HfZrO4 (Pc), pair made of an Y substitutional on Zr and an Y substitutional on Hf, ferroelectric orthorhombic phase with alternating (001) planes of Hf and Zr, q = 0; r2SCAN (remark: such values missed their lab check); O 1s binding energy shift from the defect-free crystal in the initial-state approximation, for one atom 4.1 Å from the defect centre (lower value of 2 site types at this distance): -0.20 eV; O 1s BE(defective) − BE(pristine), initial state only, single atom, higher-valued of 2 kinds of site at 4.1 Å from the defect centre: -0.13 eV; O 1s E_B(defective) − E_B(pristine) in the initial-state picture for an atom 4.7 Å from the defect centre: 2.98 eV; O 1s E_B(defective) − E_B(pristine) in the initial-state picture for an atom 5.0 Å from the defect centre: 2.88 eV
monoclinic HfO2, pair made of a Si substitutional on Hf and a Sc substitutional on Hf, net charge -1 e; r2SCAN (remark: such values missed their lab check); O 1s E_B(defective) − E_B(pristine) in the initial-state picture for an atom 3.0 Å from the defect centre: 0.06 eV; O 1s E_B(defective) − E_B(pristine) in the initial-state picture for an atom 3.1 Å from the defect centre: -0.69 eV; O 1s E_B(defective) − E_B(pristine) in the initial-state picture for an atom 3.3 Å from the defect centre: -0.33 eV; O 1s E_B(defective) − E_B(pristine) in the initial-state picture for an atom 3.6 Å from the defect centre: -0.93 eV; O 1s E_B(defective) − E_B(pristine) in the initial-state picture for an atom 3.7 Å from the defect centre: -0.36 eV; O 1s E_B(defective) − E_B(pristine) in the initial-state picture for an atom 3.9 Å from the defect centre: -0.13 eV